First-principles data

compound	case	method	remark	number of Bader electrons that the electrode gains from the defect	length of the F atom's shortest bond, to Hf [Å]	Bader charge of the F atom [e]
fluorine interstitial in an ruthenium(0001)/amorphous HfO2/ruthenium(0001) stack	at interface 1, 2.1 Å away from the last atomic plane of the electrode, 10.5×10¹³ cm⁻²	r²SCAN	one site in one model	-0.58	2.12	-0.78